Crystal, Space group, Case, Method, Formation energy [eV per atom]
monoclinic NiFeMo₄B₄, "C2/m, No. 12", -, revPBE, -0.47
hexagonal V₆TbGe₆, "P6/mmm, No. 191", -, GGA-PBE, -0.44
Re2S3Se, -, sheet, PET-OMat-S (machine-learned potential), -0.34
tetragonal Sn₆CdCaS₈, "P4̄2m, No. 111", -, MACE-MPA-0 (machine-learned potential), -0.45